DFT results

crystal & functional & remark & relative energy of the permeation transition state (reference: isolated atom) [eV] & energy difference between the penetration transition state and an adatom on the pristine sheet, positive if the transition state is higher [eV] \\
\hline
lone antimony adatom on suspended monolayer graphene with a subnanometre one-ring pore (six C atoms removed) whose 6 edge atoms are each capped by one fluorine atom & rev-vdW-DF2 on r2SCAN+rVV10 geometries & the same calculation in r2SCAN+rVV10 missed its lab check; the highest hop lies on one face, not in the crossing & 1.18 & 1.36 \\
individual Nb atom on a free-standing 1H-MoS$_2$ monolayer in which O occupies one S site of the upper S plane & rev-vdW-DF2 on r2SCAN+rVV10 geometries & the same calculation in r2SCAN+rVV10 missed its lab check & -1.33 & 1.64 \\